Calculated properties

monoclinic zirconia (P2₁/c, no. 14), Pd at the Zr position (Pd_Zr), spin magnetic moments of 1 and 0 μB in charge states -1 and -2, respectively, metastable in charge state -2 by DD-r²SCAN (remark: a lower electronic state was found; such values missed their lab check) => energy released on relaxing charge state -1 from the equilibrium geometry of charge state -2 to its own 1.06 eV, Huang–Rhys factor for lattice relaxation after the charge-state change -2 → -1, evaluated in charge state -1 23, effective phonon energy at charge -1, -1/-2 configuration coordinate 40 meV, energy released on relaxing charge state -2 from the equilibrium geometry of charge state -1 to its own 1.07 eV, Huang–Rhys factor for lattice relaxation after the charge-state change -1 → -2, evaluated in charge state -2 25, effective phonon energy at charge -2, -1/-2 configuration coordinate 37 meV
TiRu (Pm3̄m, no. 221), V_Ru–Cl complex by DFT (r2SCAN) (remark: not checked against measurements) => common logarithm of the vacancy content per matrix atom that puts half of the Cl in Cl–vacancy complexes at 100 °C -63.3, common logarithm of the vacancy content per matrix atom that puts half of the Cl in Cl–vacancy complexes at 400 °C -35.5, common logarithm of the vacancy content per matrix atom that puts half of the Cl in Cl–vacancy complexes at 800 °C -22.7
t-ZrO₂:Ga (P42/nmc) with 6.25% Ga on the cation sublattice and 1.56% charge-compensating V_O on the O sublattice, lattice-matched to the polar phase's (111) plane under +2% biaxial strain, own minimum-energy orientation, cation disorder from a single Zr₃₀Ga₂O₆₃ SQS by r²SCAN+rVV10 (remark: this method missed its lab check; the tetragonal cell is distorted, and is tetragonal only on average) => relative energy (polar Pca2_1 film = 0) -2.3 meV per formula unit
amorphous In-Zn oxide (In:Zn = 2:1), Zn atom (bonded to 4 O; 2.64 Å from the defect) at an O vacancy holding two H (charge 0; as two H on metals; the missing O was bonded to 1 In and 2 Zn; nearest metals Zn at 2.0 Å, In at 2.1 Å, Zn at 2.3 Å, In at 3.4 Å and In at 3.4 Å) by DFT (r2SCAN) (remark: such values missed their lab check; a learned potential made the glass) => ⁶⁷Zn NQCC (C_Q) 31.3 MHz, asymmetry ηQ of the quadrupole coupling tensor 0.74